With r2SCAN+rVV10, we obtain for La2InSe4Br in C2/m a volume of 26.7 Å3/atom.
With r²SCAN, we obtain for Mn2 Na1 Sb1 Te1 in No. 109 a volume of 27.6 Å3/atom.